{"compound": "InAlPAs", "space_group": "Cm", "system": "(010) surface, 10.2 Å film", "method": "sX-LDA", "ionization potential [eV]": 5.73}
{"compound": "monoclinic AlGePSr2 (010) surface", "space_group": "P21/m", "system": "d_slab = 12.7 Å", "method": "HISS", "ionization potential [eV]": 3.69}
{"compound": "cubic ClTl (001) surface", "space_group": "Fm-3m", "system": "d_slab = 12.7 Å", "method": "HSE06", "ionization potential [eV]": 6.09}
{"compound": "monoclinic O6Si2V (001) surface", "space_group": "C2/c", "system": "d_slab = 5.0 Å", "method": "HSE06", "ionization potential [eV]": 7.51}
{"compound": "monoclinic AsIrTe (001) surface", "space_group": "P21/c", "system": "d_slab = 12.4 Å", "method": "HSE06", "ionization potential [eV]": 5.12}
{"compound": "rhombohedral LaP2Y (10-10) surface", "space_group": "R-3m", "system": "d_slab = 10.6 Å", "method": "vdW-DF-C09", "ionization potential [eV]": 3.24}
{"compound": "orthorhombic ordered In0.6Al0.4P0.2As0.8 (100) surface", "space_group": "Imm2", "system": "d_slab = 6.2 Å", "method": "N12-SX", "ionization potential [eV]": 5.34}
{"compound": "rhombohedral ordered In0.2Ga0.8P0.4Sb0.6 (11-20) surface", "space_group": "R3m", "system": "d_slab = 6.3 Å", "method": "r²SCAN", "ionization potential [eV]": 5.09}
{"compound": "monoclinic ordered In0.8Al0.2P0.8Sb0.2 (11-20) surface", "space_group": "Cm", "system": "d_slab = 6.3 Å", "method": "r2SCAN+D3(BJ)", "ionization potential [eV]": 5.25}
{"compound": "Ga3NP2", "space_group": "Imm2", "system": "(010) surface, 5.5 Å film", "method": "HSE06", "ionization potential [eV]": 6.04}
{"compound": "NaCaCoH6", "space_group": "F-43m", "system": "(110) surface, 7.3 Å film", "method": "HSE06", "ionization potential [eV]": 6.45}
{"compound": "rhombohedral F6RuTl (11-20) surface", "space_group": "R-3m", "system": "d_slab = 7.7 Å", "method": "HISS", "ionization potential [eV]": 10.17}
{"compound": "trigonal Cd3MgS6Zn2 (10-10) surface", "space_group": "P31m", "system": "d_slab = 6.0 Å", "method": "vdW-DF-cx", "ionization potential [eV]": 6.30}
{"compound": "orthorhombic N2OTaY (100) surface", "space_group": "Pnma", "system": "d_slab = 5.7 Å", "method": "HISS+SOC", "ionization potential [eV]": 5.66}
{"compound": "ordered Mg0.25Zn0.75O", "system": "(100)-oriented slab, thickness of about 11 Å, with substitution of the outermost Zn by Sn", "method": "HSE12", "ionization potential [eV]": 5.32}
{"compound": "monoclinic SbSe2", "space_group": "C2/m", "system": "ultrathin sheet, 2-layer-thick film", "method": "r2SCAN+D4", "ionization potential [eV]": 5.05}